TM run on famatinite Cu₃SbS₄, (100) biaxial strain, ε = +2.4% finished: D(E) averaged from about 0.2 eV below to about 0.2 eV above EF = 0.187 states/eV per atom
LDA run on CaPdCu4 in F-43m finished: D(E) averaged from about 0.2 eV below to about 0.2 eV above EF = 0.251 states/eV per atom
HISS+SOC run on AuCuSi in F-43m finished: D(E) averaged from about 0.2 eV below to about 0.2 eV above EF = 0.290 states/eV per atom, mean carrier speed at the Fermi energy = 13.48 10⁵ m/s
rVV10+SOC run on NbMoS₃Se in P3m1, #156 finished: D(E) averaged from about 0.2 eV below to about 0.2 eV above EF = 0.524 states/eV per atom
WC run on SrAgBi in I4₁md, #109 finished: D(E) averaged from about 0.2 eV below to about 0.2 eV above EF = 0.308 states/eV per atom
HSE06 run on anti-ThCr2Si2-type Er2BiO2 in I4/mmm finished: D(E) averaged from about 0.2 eV below to about 0.2 eV above EF = 0.096 states/eV per atom, spin polarisation of the electronic states near the Fermi level = 0.02 %, maximum local spin moment = 2.966 μ_B
WC run on YAuIn in P-62m, #189 finished: D(E) averaged from about 0.2 eV below to about 0.2 eV above EF = 0.353 states/eV per atom
WC+SOC run on Rh₂Cu in I4/mmm, #139, at the lattice parameters of Au₂Cu finished: D(E) averaged from about 0.2 eV below to about 0.2 eV above EF = 1.717 states/eV per atom, mean carrier speed at the Fermi energy = 2.359 10⁵ m/s
r²SCAN run on MgScTi in P4/nmm, #129 finished: D(E) averaged from about 0.2 eV below to about 0.2 eV above EF = 1.127 states/eV per atom, intraband plasma frequency ωp (isotropic average) = 3.139 eV, basal-plane Drude plasma energy ħω_p = 3.572 eV, Drude ħω_p (c-axis component) = 2.013 eV, orientation-averaged ρλ product = 15.93 10⁻¹⁶ Ω m², bulk resistivity × MFP, basal plane = 12.56 10⁻¹⁶ Ω m²
BEEF-vdW run on Ta₂ZnAl in Amm2, #38, (001) biaxial strain, ε = +1% finished: D(E) averaged from about 0.2 eV below to about 0.2 eV above EF = 0.493 states/eV per atom, mean carrier speed at the Fermi energy = 3.723 10⁵ m/s, strain energy = 3.147 meV per atom, mean in-plane stress σ∥ (positive = tensile) = 3.117 GPa
PBEsol run on BiTe₃ in P4/mmm, #123 (remark: doubtful) finished: D(E) averaged from about 0.2 eV below to about 0.2 eV above EF = 0.551 states/eV per atom
rVV10 run on VPd₇ in I4/mmm, #139, +1% [110] uniaxial strain finished: D(E) averaged from about 0.2 eV below to about 0.2 eV above EF = 1.038 states/eV per atom
LDA run on LiPd₂Sn in Fm-3m, #225, at the lattice parameters of ZrPd₂Sn finished: D(E) averaged from about 0.2 eV below to about 0.2 eV above EF = 0.445 states/eV per atom, mean carrier speed at the Fermi energy = 7.988 10⁵ m/s
HSE06 run on PdNiP in P-62m, #189, at the lattice parameters of FeNiP finished: D(E) averaged from about 0.2 eV below to about 0.2 eV above EF = 0.301 states/eV per atom
LDA (VWN) run on BaSn2Ge2 in I4/mmm finished: D(E) averaged from about 0.2 eV below to about 0.2 eV above EF = 0.362 states/eV per atom
LDA run on BeAg₂SnTe₄ in I-42m, #121, applied [100]–[001] shear of +1.5% finished: D(E) averaged from about 0.2 eV below to about 0.2 eV above EF = 0.203 states/eV per atom
r²SCAN run on B19 MoIr, (001) biaxial strain, ε = -2% finished: D(E) averaged from about 0.2 eV below to about 0.2 eV above EF = 0.670 states/eV per atom, mean carrier speed at the Fermi energy = 5.722 10⁵ m/s, strain energy = 27.60 meV per atom, mean in-plane stress σ∥ (positive = tensile) = -15.59 GPa
r²SCAN run on Sr₂Cu in Pnnm, #58 finished: D(E) averaged from about 0.2 eV below to about 0.2 eV above EF = 0.662 states/eV per atom
PBEsol run on RhB₂ in Pmmn, #59 finished: D(E) averaged from about 0.2 eV below to about 0.2 eV above EF = 0.471 states/eV per atom, intraband plasma frequency ωp (isotropic average) = 4.984 eV, orientation-averaged ρλ product = 9.193 10⁻¹⁶ Ω m²
HSEsol run on HfRuRhGa in F-43m, +4.5% biaxial strain in the (001) plane finished: D(E) averaged from about 0.2 eV below to about 0.2 eV above EF = 0.074 states/eV per atom, strain energy = 74.56 meV per atom, mean in-plane stress σ∥ (positive = tensile) = 17.20 GPa
LDA run on Ba₂AuSb in P4/mmm, #123, at the lattice parameters of Sr₂AuSb finished: D(E) averaged from about 0.2 eV below to about 0.2 eV above EF = 0.347 states/eV per atom, mean carrier speed at the Fermi energy = 5.149 10⁵ m/s
rMS-RPBEl run on V₂Ru in I4/mmm, #139 finished: D(E) averaged from about 0.2 eV below to about 0.2 eV above EF = 0.710 states/eV per atom, mean carrier speed at the Fermi energy = 4.203 10⁵ m/s
BLYP run on ordered Hf₀.₇₅Ti₀.₂₅P in P3m1, #156 finished: D(E) averaged from about 0.2 eV below to about 0.2 eV above EF = 0.347 states/eV per atom
r²SCAN run on RhCu₂Al₃ in P-3m1, #164 finished: D(E) averaged from about 0.2 eV below to about 0.2 eV above EF = 0.218 states/eV per atom, intraband plasma frequency ωp (isotropic average) = 6.139 eV, basal-plane Drude plasma energy ħω_p = 6.557 eV, Drude ħω_p (c-axis component) = 5.201 eV, orientation-averaged ρλ product = 12.31 10⁻¹⁶ Ω m², bulk resistivity × MFP, basal plane = 10.87 10⁻¹⁶ Ω m²
r²SCAN-L run on TiNb₂TaC₄ in Pmmm, #47 finished: D(E) averaged from about 0.2 eV below to about 0.2 eV above EF = 0.356 states/eV per atom
PBEsol run on Tl₂Au₂Se₃S in Amm2, #38, +1.2% [010] uniaxial strain finished: D(E) averaged from about 0.2 eV below to about 0.2 eV above EF = 0.115 states/eV per atom, strain energy = 0.277 meV per atom, uniaxial stress (tension positive) = 0.284 GPa
revTPSS run on ordered Sn₀.₁₂₅Si₀.₈₇₅ in P3m1, #156 finished: D(E) averaged from about 0.2 eV below to about 0.2 eV above EF = 0.094 states/eV per atom
revTPSS run on Nb3W2 in I4/mmm finished: D(E) averaged from about 0.2 eV below to about 0.2 eV above EF = 0.829 states/eV per atom
optB86b-vdW run on Hf₂RhNi in P4/mmm, #123 finished: D(E) averaged from about 0.2 eV below to about 0.2 eV above EF = 0.969 states/eV per atom
r²SCAN run on AgCo₂Al₃ in P4/mmm, #123 finished: D(E) averaged from about 0.2 eV below to about 0.2 eV above EF = 0.474 states/eV per atom
TPSS run on ordered MoSi₀.₅Ge₀.₅ in Pmmm, #47 finished: D(E) averaged from about 0.2 eV below to about 0.2 eV above EF = 0.810 states/eV per atom, mean carrier speed at the Fermi energy = 5.229 10⁵ m/s
PBEsol run on CaCdSi in P4/nmm, #129 finished: D(E) averaged from about 0.2 eV below to about 0.2 eV above EF = 0.223 states/eV per atom, arithmetic mean of the Voigt and Reuss shear moduli = 35.82 GPa, Young's modulus (Voigt–Reuss–Hill average) = 89.01 GPa, C11 = 112.7 GPa, C12 = 22.95 GPa, C13 = 34.88 GPa